Simulation summary

Within B2GP-PLYP-D3(BJ)//ωB97X-D3(BJ), the dipolar dissociation (DD) channel e⁻ + N2H2 → H⁻ + [N2H]⁺ + e⁻ (gas phase) (parent molecule: diazene) (remark: not checked against measurements) is found to have a thermochemical onset at 0 K of 10.24 eV.

Within r²SCAN-D4//ωB97X-D3(BJ), the gas-phase dissociative electron attachment e⁻ + AsHMe2 → AsHMe + CH3⁻ (remark: not checked against measurements) is found to have a thermochemical onset at 0 K of 2.61 eV.

Within PBE0-D3(BJ)//ωB97X-D3(BJ), dissociative electron capture by gaseous NiOBr to give NiBr⁻ and atomic oxygen (remark: not checked against measurements; a ground state's spin is unsure) is found to have a thermochemical onset at 0 K of 1.95 eV.

Within r²SCAN-D4//ωB97X-D3(BJ), the gas-phase dissociative ionization e⁻ + TiF4(py) → TiF4⁺ + pyridine + 2 e⁻ (py: pyridine) (remark: not checked against measurements) is found to have a thermochemical onset at 0 K of 15.18 eV.

the CS⁺ + S + 2e⁻ channel in electron ionization of gaseous CS2 was studied in PBE0-D3(BJ)//ωB97X-D3(BJ) (remark: not checked against measurements), where its thermochemical onset at 0 K equals 16.22 eV.

the gas-phase dissociative electron attachment e⁻ + Ir(hfac)(cod) → Ir(cod)⁻ + hfac (cod: 1,5-cyclooctadiene, hfac: hexafluoroacetylacetonato) was studied in r²SCAN-D4//ωB97X-D3(BJ) (remark: not checked against measurements), where its thermochemical onset at 0 K equals 4.93 eV.

the gas-phase dissociative electron attachment e⁻ + ZnCpEt → ZnEt⁻ + Cp was studied in r²SCAN-D4//ωB97X-D3(BJ) (remark: not checked against measurements), where its thermochemical onset at 0 K equals 2.20 eV.

Cl⁻ production by DEA to gas-phase WFCl4 with WFCl3 as the neutral fragment was studied in B2GP-PLYP-D3(BJ)//ωB97X-D3(BJ) (remark: not checked against measurements), where its thermochemical onset at 0 K equals -0.36 eV.

the appearance of H⁺ from gaseous BH2(OH2) under electron impact (co-products: BH(OH2) + 2 e⁻) was studied in B2GP-PLYP-D3(BJ)//ωB97X-D3(BJ) (remark: not checked against measurements; a structure keeps a stray imaginary mode; the neutral has a lower form), where its thermochemical onset at 0 K equals 17.38 eV.

Within PBE0-D3(BJ)//ωB97X-D3(BJ), the gas-phase dissociative ionization e⁻ + Si(CH2Ph)F3 → SiF3⁺ + CH2Ph + 2 e⁻ (remark: not checked against measurements) is found to have a thermochemical onset at 0 K of 12.83 eV.

the appearance of O⁺ from gaseous FeOCl under electron impact (co-products: FeCl + 2 e⁻) was studied in B2GP-PLYP-D3(BJ)//ωB97X-D3(BJ) (remark: not checked against measurements; a ground state's spin is unsure), where its thermochemical onset at 0 K equals 18.27 eV.

Within ωB97M-V//ωB97X-D3(BJ), the CrBr⁺ + O + 2e⁻ channel in electron ionization of gaseous CrOBr (remark: not checked against measurements; unsure, as CCSD(T) disagrees) is found to have a thermochemical onset at 0 K of 12.74 eV.

the gas-phase dissociative ionization e⁻ + MoCl5(NHtBu) → MoCl4(NHtBu)⁺ + Cl + 2 e⁻ was studied in PBE0-D3(BJ)//ωB97X-D3(BJ) (remark: not checked against measurements; the neutral has a lower form), where its thermochemical onset at 0 K equals 9.59 eV.

the gas-phase dissociative ionization e⁻ + PHMe → PMe + H⁺ + 2 e⁻ was studied in CCSD(T)//ωB97X-D3(BJ) (remark: not checked against measurements), where its thermochemical onset at 0 K equals 16.77 eV.

Within PBE0-D3(BJ)//ωB97X-D3(BJ), the gas-phase dissociative electron attachment e⁻ + PH2(NHtBu) → PH2⁻ + NHtBu (remark: not checked against measurements) is found to have a thermochemical onset at 0 K of 1.81 eV.

the gas-phase dissociative ionization e⁻ + WCp(CO)2(NO) → WCp(CO)(NO) + CO⁺ + 2 e⁻ was studied in B2GP-PLYP-D3(BJ)//ωB97X-D3(BJ) (remark: not checked against measurements; a ground state's spin is unsure), where its thermochemical onset at 0 K equals 16.79 eV.